We ran r2SCAN molecular dynamics on the recoil ejection of CuH from the surface of H-modified Cu(111) (1.5 H nm⁻² added to the bare surface) (outward normal recoil on the CuH moiety as a whole, bridging ligands shared with neighbours included, surface coordination 9 Cu-Cu/2 H-Cu, Cu 0.96 Å down from the highest atom, 0.66 nm² surface cell, 0 K, 4.856 eV, one trajectory) and found that its CuH displacement along the outward normal at t = 145.28 fs is 3.50 Å and its CuH displacement along the outward normal at t = 192.39 fs is 4.01 Å.